Within HSE12s, a sheet of HfSeTe (space group Pm) (1 layer) (remark: doubtful) is found to have a calculated direct gap Eg,dir of 0.330 eV.